DFT results

Q: What does r2SCAN give for the (011̄2) face of rhombohedral Zr₇Ca₂O₁₆ (R3̄, #148) (O termination above O, O, Zr and Ca, from the bulk band edges)?
A: The ionisation energy is 7.36 eV.

Task: estimate the r²SCAN with HSE06 band edges result for a Li_Ca center in garnet-type Zn₃Ca₃Te₂O₁₂ (remark: further charges may be stable).
Answer: (0/-1) thermodynamic transition level above the valence band edge 1.26 eV and (0/-1) thermodynamic transition level below the conduction band edge 2.97 eV

Q: What does r2SCAN give for the (100) surface of FeCr2Se4 (C2/m) (ending in half a plane of Fe over Se)?
A: The surface energy γ is 0.56 J m-2.

Q: What does HSE06 give for a Mg_Ga center in monoclinic ordered CuGaSe₁.₅S₀.₅ (C2, #5)?
A: The (0/-1) thermodynamic transition level above the valence band edge is 0.05 eV and the (0/-1) thermodynamic transition level below the conduction band edge is 1.49 eV.

Task: estimate the r²SCAN+rVV10 result for a random alloy of Ge₀.₇₅Zn₀.₂₅Se (Pnma, #62).
Answer: alloy formation energy relative to the end members 57.4 meV/atom, regular-solution interaction parameter 0.613 eV per shared site, mass density 5.07 g/cm3 and deviation from Vegard's law, (V − V_Vegard)/V_Vegard 2.1 %

Q: What does r²SCAN+rVV10 give for a random alloy of Cu₂HgSnTeS₃ (I4̄2m, #121)?
A: The ⟨dNN(Cu–Te)⟩ is 2.57 Å, the ⟨dNN(Cu–S)⟩ is 2.30 Å, the ⟨dNN(Hg–Te)⟩ is 2.77 Å, the ⟨dNN(Hg–S)⟩ is 2.59 Å, the ⟨dNN(Sn–Te)⟩ is 2.73 Å and the ⟨dNN(Sn–S)⟩ is 2.46 Å.

Task: estimate the r²SCAN+rVV10 result for orthorhombic NbFeTe₂ (Pmna, #53).
Answer: exfoliation energy per unit area 24.1 meV Å⁻², layer exfoliation energy (ΔE_exf) 77 meV/atom, monolayer density of states at the Fermi level 0.43 per eV per atom, monolayer WF 4.55 eV and monolayer total magnetic moment 2.1 μB per formula unit

Q: What does r²SCAN+rVV10 give for the (010) face of orthorhombic BiSn₃As₄ (Cmmm, #65) (SnBiAs₂ termination above Sn₂As₂)?
A: The work function φ is 4.33 eV.

Task: estimate the r2SCAN result for the (101̄0) face of hexagonal GaNi₂ (P6₃/mmc, #194) (NiGa termination above 2 Ni).
Answer: surface energy γ 2.08 J m-2

Task: estimate the r2SCAN result for the (101) face of tetragonal ordered Sr₀.₅Ca₀.₅MoO₄ (I4̄m2, #119) (O termination above Mo, O and 2 O, from the bulk band edges).
Answer: conduction band minimum below the vacuum level 5.24 eV

Q: What does r2SCAN give for the (101̄1) face of rhombohedral ZnPt₂RhSc₄ (R3̄m, #166) (half a plane of Zn termination above Sc)?
A: The surface energy γ is 1.42 J m-2.

Q: What does r²SCAN with HSE06 band edges give for O vacancy in Li3BO3 (P21/c) (site 4e at 0.47 0.14 0.4)?
A: The emission linewidth at 300 K for electron capture by the +1 charge state is 0.92 eV.